First-principles data

## Si(111) covered by 1 ML F (one per top Si atom), etch step (*Si)3Si• + CHF3(g) → (*Si)3SiF + CHF2(g) (the dangling bond taking F from CHF3), 1.15 nm² supercell
HSE06-D3(BJ)//r2SCAN+rVV10 with a ωB97M-V cluster correction results
remark: not checked against measurements
adsorption energy before reaction (negative if bound): -0.17 eV
reaction energy (from the separated reactants to the separated products): -0.22 eV
reaction energy (from the separated reactants to the adsorbed products, before desorption): -0.33 eV
desorption energy of the gaseous product: 0.11 eV

## a-SiO2 with a surface Si-CH3 concentration of 4.1 × 10¹⁴ cm⁻², etch step (*O)3Si(CH3) + H2O(g) → (*O)2Si(CH3)(OH) + *OH (H2O breaking the Si-O back bond), surface Si with pre-reaction bonds to O of 1.62, 1.64 and 1.67 Å and to C of 1.85 Å, of which the 1.62 Å one breaks, lateral cell area 1.45 nm²
RPBE//r2SCAN+rVV10 results
remark: not checked against measurements; one patch of a glass that a learned potential made; one site of one small amorphous model
adsorption energy before reaction (negative if bound): -0.05 eV
reaction energy (from the separated reactants to the product, at the best site found): -1.46 eV